Simulation summary

At the r2SCAN+rVV10 level, amorphous GeSbSe (atomic ratio Ge:Sb:Se = 7:10:83) (remark: a learned potential made the glass) shows a density d of 4.48 g/cm³.